Formula & Symmetry & Theory & Remark & Result & experimental value \\
\hline
Y$_{2}$Cr$_{3}$O$_{12}$ (yttrium chromate(VI)) & R3 & r²SCAN+U & - & net magnetization 0.00 Bohr magnetons per atom & - \\
CuFeS2 & P-1 & r²SCAN & - & formation energy from the elements -0.47 eV per atom & CuFeS2 (chalcopyrite, I-42d): formation enthalpy -194.9 kJ/mol (298.15 K) \\
NdThOs$_{3}$Si$_{3}$ & P4/nmm & r²SCAN & 4f moments left out & net magnetization 0.00 Bohr magnetons per atom & - \\
Gd$_{2}$Ir$_{3}$BeSi$_{4}$ & P$\bar{4}$m2 & r²SCAN & - & density ρ 10.37 g/cm3; E$_{hull}$ (compound itself excluded from the hull) 39 meV per atom; cohesive energy (E$_{coh}$) 6.15 eV per atom; electronic DOS g(E$_{F}$) 0.36 per eV per atom & - \\